| formula | space group | case | functional | remark | result |
|---|---|---|---|---|---|
| reaction Hf(N(CH3)2)3(NH)* → Hf(N(CH3)2)3N* + H* on Hf/N-terminated HfN(100) | - | - | harmonic transition-state theory on rev-vdW-DF2 | this method missed its lab check on barriers | log10 of the forward rate constant in s⁻¹ (200 °C) -3.4; log10 of the forward rate constant in s⁻¹ (300 °C) -0.6; log10 of the forward rate constant in s⁻¹ (400 °C) 1.3; log10 of the backward rate constant in s⁻¹ (300 °C, per site at unit coverages) 0.6 |
| HfZrO4 | Pc | Ga on Hf's site next to a vacancy of O, on the O site with 2 Hf + 1 Zr neighbours at a mean 2.11 Å, net spin 0 μB at charge +1 and 1 μB at charge 0, in a metastable form at charge +1 | DD-r2SCAN | one charge is never the lowest (negative U); such values missed their lab check | emission width at 0 K (electron capture at charge +1) 0.46 eV |
| Ge-doped BAs (F-43m, 5.7×10²⁰ cm⁻³, 1.56% of B sites substituted) | - | periodically repeated neutral impurity with -43m point symmetry, at the pure host's r2SCAN lattice constants | r2SCAN | not checked against measurements | mean nearest-neighbor distance of Ge 2.314 Å; displacement of Ge from the lattice site 0.00 Å; mean nearest-neighbor distance of the replaced atom in the undoped host 2.072 Å |
| x = 1.75 composition of a-SiOₓ modeled by Si40O70 | - | reaction Si-O + HBr → Si-Br + H-O of one molecule with one Si-O bond, Si–O site (1.64 Å, chosen for a low product energy), product: attacked Si bonded to 4 O, leaving O to 2 Si, angle 128° relative to the bond | r2SCAN+rVV10 | the glass is a bond-switching model | Bader charge of the attacked Si 3.15 e; Bader charge of the leaving O -1.48 e; Bader charge of the molecule's Br -0.69 e; Bader charge of the transferred H 0.66 e |
| homogeneous gas-phase protolytic reaction between Ta(OH)Br4 and H2O producing Ta(OH)2Br3 and HBr | - | - | transition-state theory with Eckart tunneling on ωB97M-V//ωB97X-D3(BJ) | this method missed its lab check on rates | log10 of the rate constant in cm³ molecule⁻¹ s⁻¹ (100 °C, high-pressure limit) -14.2; log10 of the rate constant in cm³ molecule⁻¹ s⁻¹ (200 °C, high-pressure limit) -14.1; log10 of the rate constant in cm³ molecule⁻¹ s⁻¹ (300 °C, high-pressure limit) -14.0; log10 of the rate constant in cm³ molecule⁻¹ s⁻¹ (400 °C, high-pressure limit) -13.9 |
| IrO(hfac) adsorbed on Ir(100) | - | hfac: hexafluoroacetylacetonate | rev-vdW-DF2 | this method missed its lab check | formation energy (against Ir(s), H2O(g), CH4(g), HF(g) and H2(g)) 9.18 eV |
| hydroxylated w-ZnO(0001) with a bridging OH coverage of 5.6 nm⁻² | - | surface Zn atom (bonded to H and 3 O; 1.1 Å below the adsorbate-free surface's top heavy atom) beside reacted SiH3(NiPr2) (split into C6H16NSi (on O) and H (on Zn)), at a coverage of 0.92/nm² | r2SCAN ΔSCF on r2SCAN+rVV10 geometries | its lab check passed, but had no case like this; the slab has an unscreened polarization field; the slab's own field lowers the top's lines by roughly 0.2 eV against the substrate's; other products may be lower | core-level Zn 2p3/2 binding-energy shift (relative to the substrate's own line) -0.01 eV; initial-state part of the Zn 2p3/2 shift (relative to the substrate's own line) 0.23 eV |
| bilayer of WSiGeN4 (N-Si-N-W-N-Ge-N from the bottom) on MoSi2N4 sliding from AbBcBbA BcCaCcB to AbBcBbA CaAbAaC stacking | - | site letters run upward, cations lowercase and anions uppercase, layers constrained to equal in-plane lattice constants | optB86b-vdW | not checked against measurements; this method probably binds layers somewhat too strongly | interlayer binding energy (in AbBcBbA CaAbAaC stacking) 27.06 meV/Å²; sliding barrier (out of AbBcBbA CaAbAaC stacking) 12.54 meV per unit cell; sliding barrier per area (out of AbBcBbA CaAbAaC stacking) 1.688 meV/Å²; sliding barrier (out of AbBcBbA BcCaCcB stacking) 12.51 meV per unit cell |